Calculated properties

Compound; System; Method; Remark; C_Q(¹⁷O) [MHz]
low-density non-crystalline InGaZnO4 (mass density 5.24 g/cm³); "O atom (bonded to 1 In, 1 Ga and 2 Zn; 2.70 Å from the defect) at an O vacancy (charge +2; the missing O was bonded to 1 In, 1 Ga and 2 Zn; nearest metals In at 2.3 Å, Zn at 2.4 Å, Zn at 2.5 Å, Ga at 2.8 Å and Zn at 3.4 Å)"; LAK on r2SCAN geometries; "such values missed their lab check; a learned potential made the glass"; 4.04